First-principles data

[PET-MAD-S 1.6 (machine-learned potential)] In5Pb3 (space group C222, No. 21): volume = 28.4 Å³/atom